Computed values

Calculations on a C atom (in a molecule with no bond to the surface; bonded to 2 H, O and C; one of 4 alike) of intact adsorbed Si(OEt)4 on amorphous SiO2 with 4.1 OH per nm² (coverage 0.69 per nm²) with r2SCAN+rVV10 (remark: one small patch, and a learned potential made the glass; the surface is metastable, as it has a lower form) yield a smallest bond length d(C–H) of 1.09 Å, a maximum bond distance r_max(C–H) of 1.10 Å, a bond distance R(C–O) of 1.44 Å, a d(C–C) of 1.51 Å and a Δz above the uppermost heavy atom of the adsorbate-free surface of 2.2 Å.

Calculations on a C atom (in CH3; bonded to 3 H, and to 3 Ru of the surface; one of 2 alike) of reacted GaMe3 (split into CH3Ga (on Ru) and 2 × CH3 (on Ru)) on clean Ru(0001) (adsorbed at an areal density of 0.99/nm²) with r2SCAN+rVV10 (remark: other products may be lower) yield a smallest bond length d(C–H) of 1.11 Å, a maximum bond distance r_max(C–H) of 1.12 Å, an adsorbate–substrate bond distance d(C–Ru) of 2.29 Å and a Δz above the uppermost heavy atom of the adsorbate-free surface of 1.7 Å.

With r2SCAN+rVV10, we obtain for a C atom (in C4H10Ga; bonded to 2 H, C and Ga) of reacted GaEt3 (split into C4H10Ga (on Si and Ti) and C2H5 (on Si and Ti)) on pristine C54 TiSi2(001) (adsorbed at an areal density of 0.64/nm²) (remark: the thin slab distorts; the surface is metastable, as it has a lower form; other products may be lower) a smallest bond length d(C–H) of 1.09 Å, a maximum bond distance r_max(C–H) of 1.11 Å, a d(C–C) of 1.53 Å, a bond distance R(C–Ga) of 2.02 Å and a Δz above the uppermost heavy atom of the adsorbate-free surface of 2.8 Å.

With r2SCAN+rVV10, we obtain for a C atom (bonded to 3 H and Al; C-Al 1.98 Å) of intact adsorbed AlMe2Cl on surface-hydroxylated m-HfO2(-111) (2.3 OH_t and 2.3 OH_br per nm²) (adsorbed at an areal density of 0.76/nm²) a smallest bond length d(C–H) of 1.09 Å, a maximum bond distance r_max(C–H) of 1.10 Å and a Δz above the uppermost heavy atom of the adsorbate-free surface of 1.1 Å.

Calculations on a C atom (bonded to 3 H and Si; one of 3 alike) of intact adsorbed SiMe3(NMe2) on bare cubic TaN(100), distorted (coverage 0.65 per nm²) with r2SCAN+rVV10 (remark: the thin slab distorts; the surface is metastable, as it has a lower form; at best metastable, as a reacted form is lower) yield a smallest bond length d(C–H) of 1.09 Å, a maximum bond distance r_max(C–H) of 1.10 Å, a bond distance R(C–Si) of 1.87 Å and a Δz above the uppermost heavy atom of the adsorbate-free surface of 2.5 Å.

With r2SCAN+rVV10, we obtain for a C atom (bonded to 2 H and 2 C) of intact adsorbed EtCOOH on clean Mo(110) (adsorbed at an areal density of 0.89/nm²) a smallest bond length d(C–H) of 1.09 Å, a maximum bond distance r_max(C–H) of 1.10 Å, a length of the shortest carbon–carbon bond of 1.50 Å, a longest C-C bond distance of 1.52 Å and a Δz above the uppermost heavy atom of the adsorbate-free surface of 3.4 Å.

Calculations on a C atom (in C2H6Al; bonded to 3 H and Al, and to Ru of the surface) of reacted AlHMe2 (split into C2H6Al (on Ru) and H (on Ru)) on bare RuAl(110) (coverage 1.00 per nm²) with r2SCAN+rVV10 (remark: other products may be lower) yield a smallest bond length d(C–H) of 1.09 Å, a maximum bond distance r_max(C–H) of 1.10 Å, a bond distance R(C–Al) of 2.20 Å, an adsorbate–substrate bond distance d(C–Ru) of 2.31 Å and a Δz above the uppermost heavy atom of the adsorbate-free surface of 2.4 Å.

Calculations on a C atom (bonded to 3 H and C; one of 2 alike) of intact adsorbed acetylacetone (enol) on clean Co(0001) (adsorbed at an areal density of 1.19/nm²) with r2SCAN+rVV10 yield a smallest bond length d(C–H) of 1.09 Å, a maximum bond distance r_max(C–H) of 1.10 Å, a d(C–C) of 1.51 Å and a Δz above the uppermost heavy atom of the adsorbate-free surface of 2.9 Å.

Calculations on a C atom (bonded to 3 H and C) of intact adsorbed EtSH on clean Ir(111) (adsorbed at an areal density of 0.98/nm²) with r2SCAN+rVV10 yield a smallest bond length d(C–H) of 1.09 Å, a maximum bond distance r_max(C–H) of 1.10 Å, a d(C–C) of 1.51 Å and a Δz above the uppermost heavy atom of the adsorbate-free surface of 3.4 Å.

Calculations on a C atom (bonded to 2 H and C, and to Zn of the surface) of intact adsorbed GaEt3 on pristine surface of amorphous InGaZnO4 (adsorbed at an areal density of 0.86/nm²) with r2SCAN+rVV10 (remark: one small patch, and a learned potential made the glass; partly dissociated, with a bond stretched by over 18%; at best metastable, as a reacted form is lower) yield a smallest bond length d(C–H) of 1.09 Å, a maximum bond distance r_max(C–H) of 1.10 Å, a d(C–C) of 1.54 Å, an adsorbate–substrate bond distance d(C–Zn) of 2.05 Å and a Δz above the uppermost heavy atom of the adsorbate-free surface of 0.9 Å.

Calculations on a C atom (bonded to 3 H and Si, and to W of the surface) of intact adsorbed SiMe3(NHSiMe3) on clean W(110) (adsorbed at an areal density of 0.88/nm²) with r2SCAN+rVV10 (remark: at best metastable, as a reacted form is lower) yield a smallest bond length d(C–H) of 1.09 Å, a maximum bond distance r_max(C–H) of 1.12 Å, a bond distance R(C–Si) of 1.86 Å, an adsorbate–substrate bond distance d(C–W) of 2.65 Å and a Δz above the uppermost heavy atom of the adsorbate-free surface of 2.7 Å.

With r2SCAN+rVV10, we obtain for a C atom (in C10H24MoN3; bonded to 3 H and N; one of 2 alike) of the adsorbed product of the step O-H* + Mo(NtBu)2(NMe2)2 → O-Mo(NtBu)2(NMe2)* + HNMe2 on hydroxyl-terminated α-Al2O3(0001) at a bridging OH coverage of 15.3 nm⁻² (adsorbed at an areal density of 0.73/nm²) (remark: the product may have lower forms) a smallest bond length d(C–H) of 1.09 Å, a maximum bond distance r_max(C–H) of 1.10 Å, a bond distance R(C–N) of 1.45 Å and a Δz above the uppermost heavy atom of the adsorbate-free surface of 3.1 Å.

Calculations on a C atom (bonded to 2 H and 2 C; C-C 1.52 Å) of gaseous butanol (BuOH) (one molecule in free space) with r2SCAN+rVV10 yield a smallest bond length d(C–H) of 1.09 Å and a maximum bond distance r_max(C–H) of 1.10 Å.

Calculations on a C atom (bonded to 2 H, C and Ga; C-C 1.52 Å, C-Ga 2.10 Å; one of 2 alike) of intact adsorbed GaEt3 on pristine NiAl(110) (adsorbed at an areal density of 1.08/nm²) with r2SCAN+rVV10 (remark: at best metastable, as a reacted form is lower) yield a smallest bond length d(C–H) of 1.10 Å, a maximum bond distance r_max(C–H) of 1.11 Å and a Δz above the uppermost heavy atom of the adsorbate-free surface of 2.6 Å.

With r2SCAN+rVV10, we obtain for a C atom (bonded to 3 H and N; C-N 1.45 Å; one of 7 alike) of intact adsorbed Zr(NMe2)4 on NH2/NH-terminated a-Si3N4 (4.3 NH2 nm⁻², 4.3 NH nm⁻²) (adsorbed at an areal density of 0.86/nm²) (remark: one small patch, and a learned potential made the glass; the surface is metastable, as it has a lower form; partly dissociated, with a bond stretched by over 18%; a bond of the surface opens) a smallest bond length d(C–H) of 1.09 Å, a maximum bond distance r_max(C–H) of 1.10 Å and a Δz above the uppermost heavy atom of the adsorbate-free surface of 2.0 Å.

With r2SCAN+rVV10, we obtain for a C atom (in C6H10; bonded to 2 H and 2 C; one of 2 alike) of reacted 3-hexyne (inserted into a surface Si-Si bond) on Si(100)-(2×1) with every dimer capped by one OH and one H, the OH groups aligned on one side of the row (adsorbed at an areal density of 0.85/nm²) (remark: other products may be lower) a smallest bond length d(C–H) of 1.09 Å, a maximum bond distance r_max(C–H) of 1.10 Å, a length of the shortest carbon–carbon bond of 1.52 Å, a longest C-C bond distance of 1.53 Å and a Δz above the uppermost heavy atom of the adsorbate-free surface of 1.4 Å.